Ta6W5Al (Immm) by EAM (force field) -> G_VRH 84.27 GPa, Young's modulus (Voigt–Reuss–Hill average) 221.9 GPa, Voigt-Reuss-Hill Poisson ratio ν_VRH 0.316, longitudinal wave velocity of the polycrystalline aggregate 4.365 km/s, polycrystalline transverse sound velocity 2.263 km/s, θ_D^el 292.8 K
CsPbInCl6 (P312) by PET-OMat-S (machine-learned potential) -> G_VRH 3.92 GPa, Young's modulus (Voigt–Reuss–Hill average) 10.58 GPa, C11 22.45 GPa, C12 15.22 GPa, C13 7.99 GPa, C33 11.14 GPa
Li2SrAsH (Cmcm) by PET-OMAD-S (machine-learned potential) -> G_VRH 29.61 GPa, Young's modulus (Voigt–Reuss–Hill average) 70.37 GPa, Voigt-Reuss-Hill Poisson ratio ν_VRH 0.188, longitudinal wave velocity of the polycrystalline aggregate 4.706 km/s, polycrystalline transverse sound velocity 2.917 km/s, θ_D^el 372.9 K
V2Ti2O7 (P-1) by MACE-MPA-0 (machine-learned potential) -> G_VRH 43.03 GPa, Young's modulus (Voigt–Reuss–Hill average) 114.6 GPa, Voigt-Reuss-Hill Poisson ratio ν_VRH 0.331, longitudinal wave velocity of the polycrystalline aggregate 6.788 km/s, polycrystalline transverse sound velocity 3.409 km/s, θ_D^el 488.9 K
ordered Hf1.5Zr0.5BiAs (P3m1) by PET-OMat-S (machine-learned potential) -> G_VRH 49.26 GPa, Young's modulus (Voigt–Reuss–Hill average) 127.5 GPa, C11 142.7 GPa, C12 77.78 GPa, C13 80.72 GPa, C33 166.6 GPa
ordered Hg0.5Zn0.5SnSb2 (I-4) by GAM -> G_VRH 18.13 GPa, Young's modulus (Voigt–Reuss–Hill average) 45.44 GPa, C11 47.32 GPa, C12 22.02 GPa, C13 22.44 GPa
ordered Hf1.5Ti0.5Ni2GaBi (C2) by SevenNet-l3i5 (machine-learned potential) -> G_VRH 32.67 GPa, Young's modulus (Voigt–Reuss–Hill average) 89.98 GPa, highest phonon frequency at q = 0 for the cell used in the calculation 240.6 cm^-1, ΔH_mix relative to Hf2Ni2GaBi (I-42d) and Ti2Ni2GaBi (I-42d) 8.613 meV per atom, Voigt-Reuss-Hill Poisson ratio ν_VRH 0.377, longitudinal wave velocity of the polycrystalline aggregate 4.027 km/s
ordered Rb0.5K0.5Cl (Fm-3m) by PET-OMAD-S+D3(BJ) (machine-learned potential) -> G_VRH 14.20 GPa, Young's modulus (Voigt–Reuss–Hill average) 35.73 GPa, C11 51.82 GPa, C12 10.97 GPa, C44 11.10 GPa, Voigt-Reuss-Hill Poisson ratio ν_VRH 0.258 [expt.: Rb0.5K0.5Cl (alloy, rock salt, Fm-3m): shear modulus 8.34 GPa (300 K, Hill average from single-crystal constants, resonance), Poisson's ratio 0.288 (300 K, Hill average from single-crystal constants, resonance)]